Simulation summary

Formula & System & Theory & Remark & Reaction energy of the ligand's uptake [eV] \\
\hline
α-phase AlF$_{3}$(11-20) & reaction Al(acac)* + F* + Hacac(g) → Al(acac)2* + HF(g) at a top Al atom (originally bonded to 5 F), surface unit cell of 1.39 nm² & HSE06-D3(BJ)//r²SCAN+rVV10 & not checked against measurements; a state may be metastable & -0.34 \\